Calculated properties

Q: What does r2SCAN give for an extra molybdenum atom in amorphous SiOₓ where x = 1.5 (charge q = +1, average of all cells) (remark: not checked against measurements; the glass is a bond-switching model; an electronic state is unsure; a saddle is unconfirmed)?
A: The barrier for 10 Å migration out of its deepest site is 1.94 eV.

Q: What does r²SCAN ΔSCF give for an O atom (of a hydroxyl; neighbours Zn at 1.96 Å (which has 3 O), Ga at 1.96 Å (5 O), Zn at 2.24 Å (5 O); H at 1.004 Å; 1.0 Å from the defect) at interstitial H (charge -1; as a hydroxyl; nearest metals Ga at 2.4 Å, Zn at 2.4 Å, Zn at 2.6 Å, Zn at 2.7 Å and Zn at 2.9 Å) in amorphous In-Ga-Zn oxide (In:Ga:Zn = 2:1:2) (remark: a learned potential made the glass; metals trap two of the electrons, and in HSE06 such forms are almost never as stable as charge +1; includes a lasting rearrangement of the glass; without the cell's charged background, about 0.2 eV higher per unit of positive charge)?
A: The O 1s core-level binding energy shift relative to the O average in the defect-free film is 0.70 eV.

Task: estimate the r²SCAN + SOC result for orthorhombic AlPd₂Sr₂ (Fdd2, no. 43) (r2SCAN-relaxed structure, c < a < b).
Answer: Sharvin conductance per unit area through the (001) plane 0.195 ×10¹⁵ S/m², Sharvin conductance per unit area through the (100) plane 0.220 ×10¹⁵ S/m², Sharvin conductance per unit area through the (010) plane 0.303 ×10¹⁵ S/m², Sharvin conductance per unit area through the (110) plane 0.248 ×10¹⁵ S/m², Sharvin conductance per unit area through the (101) plane 0.208 ×10¹⁵ S/m² and Sharvin conductance per unit area through the (011) plane 0.218 ×10¹⁵ S/m²

Task: estimate the HSE06 on r²SCAN geometries result for an O atom (bonded to 2 In and 2 Zn; 2.84 Å from the defect) at an O vacancy (charge +2; the missing O was bonded to 2 In and 1 Ga; nearest metals In at 2.2 Å, Ga at 2.5 Å, Zn at 3.2 Å, Zn at 3.3 Å and In at 3.3 Å) in amorphous In-Ga-Zn oxide (In:Ga:Zn = 5:1:6) (remark: such values missed their lab check; a learned potential made the glass; includes a lasting rearrangement of the glass).
Answer: oxygen-17 quadrupolar coupling C_Q 3.12 MHz

Task: estimate the CCSD(T)//ωB97X-D3(BJ) result for the gas-phase electron-impact dissociative ionization e + RuClBr → RuCl⁺ + Br + 2e (remark: not checked against measurements).
Answer: Eth (thermochemical, 0 K) 11.61 eV

Task: estimate the TASK result for V_In near the a-Al₂O₃/a-In₃GaZn₂O₈ interface (in the amorphous In₃GaZn₂O₈, 2.3 Å away from interface 1) (remark: one site in one model; a metastable level in HSE06; the glass itself may hold the carrier; includes a wider rearrangement of the stack; the same calculation in HSE06 missed its lab check).
Answer: (-1/-2) charge transition level above the a-In₃GaZn₂O₈ VBM 0.92 eV and (-2/-3) charge transition level above the a-In₃GaZn₂O₈ VBM 0.82 eV

Q: What does transition-state theory on optB88-vdW//r²SCAN+rVV10 give for the reaction WCl5 → WCl4* + Cl* at a full inhibitor layer of (dimethylamino)trimethylsilane (bound by SiMe3(NMe2) → SiC5H14N* + ½ H2; 2.0 per nm²), less one molecule per cell, on W(110) (clean surface) (1.48 nm² supercell, gas pressure 10 Pa) (remark: not checked against measurements; from a constrained structure, not a true saddle; with estimated vibrations)?
A: The Arrhenius Ea of the reaction from the adsorbed state at 400 °C is 0.24 eV, the log10 k_fwd (k_fwd in s⁻¹, adsorbed reactant) at 400 °C is 11.4 and the log10 of the site-normalized forward reaction rate in s⁻¹ at 400 °C, treating the reaction as irreversible is 4.0.

Task: estimate the HSE06 result for interstitial Au in alpha-quartz SiO2 (P3221) (charge 0, spin 1/2, about C1 symmetry, nucleus: O with 2 Si at 1.62 to 1.63 Å, 3.07 Å from the atom with the most spin) (remark: this charge is never the stable one).
Answer: ¹⁷O HFC principal value Aii (lowest in magnitude) -11.9 MHz, intermediate-magnitude principal value of the ¹⁷O hyperfine tensor -12.0 MHz, ¹⁷O principal hyperfine coupling constant (largest in magnitude) -15.9 MHz and core-polarization contribution to the ¹⁷O isotropic hyperfine coupling constant 0.69 MHz

Task: estimate the r²SCAN+rVV10 with HSE06 band edges result for germanium-site boron in triclinic ordered GeSe₀.₇₅S₀.₂₅ (P1̄, no. 2) (ordered compound, not a random alloy, Wyckoff site 2i, 3 × Se at d_avg = 2.55 Å) (remark: this method missed its lab check).
Answer: highest stable charge state 1 e and lowest charge state that is stable -1 e

Q: What does HSE06 give for a Ta vacancy in a stack of amorphous HfO2 between TaN(001) electrodes with 4.8 more O per nm² (in the electrode's outer plane at interface 1, at a site bonded to 5 N + 1 O, 8.0×10¹³ per cm²) (remark: one site in one model; includes a wider rearrangement of the stack; only its sign was checked against measurements)?
A: The change in n-type Schottky barrier height, ΔSBH_n (positive with rising EWF) is 0.16 eV.

Q: What does r²SCAN+rVV10//rev-vdW-DF2 give for CH₃CH(CH₂)OH* dissociation to CH₃C(CH₂)OH* + H* at the (110) surface of molybdenum (remark: not checked against measurements)?
A: The ΔEr (each adsorbed species calculated separately) is -0.56 eV.

Q: What does r²SCAN+rVV10 give for the reaction Ge2H6(g) → Ge2H5* + H* (dissociative adsorption) at two top atoms that surface each other across a trough (bare Si and bare Si) on Si(110) with H termination away from the reaction site (1.25 nm² supercell)?
A: The Ge-Si bond length of the newly formed bond in the product is 2.39 Å and the H-Si bond length of the newly formed bond in the product is 1.49 Å.